Computed values

The (11-20) surface of Cd2HgS2Se [P3m1] (4.3 Å film) was studied in WC (remark: doubtful: it includes the strain energy of another functional's geometry), where its surface energy equals 0.25 J m⁻².

Within HSE06, a freestanding sheet of PbCl2 is found to have a conduction band minimum below the vacuum level of 3.92 eV.